DFT results

When Al(N(CH3)2)(hfac) adsorbed on Al-terminated θ-CuAl2(001) (hfac: hexafluoroacetylacetonate) is calculated with rev-vdW-DF2, the longest Al-O bond length in the adsorbate is 1.83 Å, the longest O-C bond length in the adsorbate is 1.49 Å, the longest C–C bond in the adsorbed species is 1.52 Å and the longest C-F bond length in the adsorbate is 1.37 Å.